Calculated properties

Crystal & Space group & Theory & Remark & Mixing enthalpy with respect to Imma LaNiO3 and Imma LaAlO3 [meV/atom] \\
\hline
NiAlLa2O6 & C2/m & SevenNet-0 (machine-learned potential) & doubtful: the cell and its end members may not have kept one structure & 37.76 \\